compound, symmetry, system, method, result
TaNi4, I4/m, -, r2SCAN, mass density 11.77 g/cc; energy relative to competing phases 55 meV/atom; energy of cohesion 5.53 eV atom⁻¹; density of states at the Fermi level 1.18 per eV per atom
rhombohedral LiGeCl3, R-3, "gap: HSE06, wavelength: 589, thickness: 500", "r²SCAN with independent particles and HSE06's gap, at long wavelengths", long-wavelength refractive index (IPA) 1.80; independent-particle birefringence Δn in the long-wavelength limit 0.024